DFT results

Crystal  Method  Remark  Energy of reaction with all species adsorbed separately [eV]
the reaction CCCHCCC* → CHCCC* + C2* on Mo(321)  rev-vdW-DF2  not checked against measurements  -0.64
decomposition of adsorbed cyclo[C(CC)CHCHC(CO)CHCH] to adsorbed cyclo[C(CC)CHCHCCHCH] and adsorbed CO on Ru(101̄1)  rev-vdW-DF2  not checked against measurements  0.05